DFT (PBEsol) gives rhombohedral ScAlN2 (space group R3m, no. 160) (uniaxially strained by +3% along [0001], zero transverse strain) an energy difference ΔE with respect to the unstrained lattice of 10.98 meV per atom and an axial stress under uniaxial loading (tensile positive) of 9.536 GPa.
PET-OMat-S (machine-learned potential) gives monoclinic HgMoO4 (space group C2/c, no. 15) (+0.8% axial strain in the [100] direction) an energy difference ΔE with respect to the unstrained lattice of 0.372 meV per atom and an axial stress under uniaxial loading (tensile positive) of 1.022 GPa.